Calculated properties

Crystal, Symmetry, System, Method, Remark, Result
CaCd2Cu9, "P4/mbm, tetragonal", after r2SCAN structural relaxation, PBEsol, -, "product ρλ of resistivity and mean free path (constant mean free path, along a) 10.2 ×10⁻¹⁶ Ω m²; product ρλ of resistivity and mean free path (constant mean free path, along c) 13.1 ×10⁻¹⁶ Ω m²; product ρλ of resistivity and mean free path (constant mean free path, from the conductivity's mean over directions) 11.0 ×10⁻¹⁶ Ω m²"
C4OsSc3, "Immm, orthorhombic", -, r²SCAN, not checked against measurements; the phonons aren't converged; the lattice has imaginary phonons at 295 K in one or more functionals, "product ρλ of resistivity and mean free path (constant mean free path, along a) 28.9 ×10⁻¹⁶ Ω m²; product ρλ of resistivity and mean free path (constant mean free path, along b) 8.67 ×10⁻¹⁶ Ω m²; product ρλ of resistivity and mean free path (constant mean free path, along c) 57.7 ×10⁻¹⁶ Ω m²; product ρλ of resistivity and mean free path (constant mean free path, averaged over directions) 17.9 ×10⁻¹⁶ Ω m²"